Formula & Space group & Case & Functional & Remark & Substitution energy E$_{sub}$ [eV] \\
\hline
rhombohedral Co$_3$Al$_3$Si & R$\bar{3}$m, rhombohedral & Bi-on-Si substitution (BiSi), 1 in 4 & LDA & doubtful: it includes the strain energy of another functional's geometry & 2.78 \\
tetragonal ordered Mg$_{0.25}$Cd$_{0.25}$Zn$_{0.5}$S & I$\bar{4}$2m, tetragonal & O-on-S substitution (OS), 1 in 20 & GGA-PBEsol & - & -0.98 \\
Ca2MnNi3As4 & C222 & Bi substituting for As (site 1 of 3), 1 in 12 & LDA & doubtful: it includes the strain energy of another functional's geometry & 1.93 \\
MgCd7O8 & P3m1 & Cu substituting for Cd (site 2 of 3), 1 in 21 & HSE & doubtful: it includes the strain energy of another functional's geometry & 1.49 \\